Calculated properties

formula, case, method, remark, activation barrier (from the adsorbed state) [eV], transition-state energy (relative to the separated reactants) [eV], reverse barrier (from the adsorbed products) [eV]
α-cristobalite SiO2(101) with 4.9 single silanols per nm², "reaction O-SiH(NMe2)2* + glycol → O-SiH(NMe2)(OCH2CH2OH)* + HNMe2 (co-reactant's ligand exchange; following O-H* + SiH(NMe2)3 → O-SiH(NMe2)2* + HNMe2; the grafted Si is bonded to one O of the surface), 1.63 nm² cell", rev-vdW-DF2//r²SCAN+rVV10, r2SCAN+rVV10 missed its lab check on barriers, 0.80, -0.21, 1.08